rutile SnO2, N-on-O substitution paired with a Sb-on-Sn substitution, charge +1, spin 1/2, about Cs symmetry, nucleus: Sb with 5 O at 1.98 to 2.01 Å and 1 N at 2.07 Å, part of the defect, 2.07 Å from the atom with the most spin
functional: HSE06
f component of the site's PAW-sphere spin magnetisation: 0.004 electrons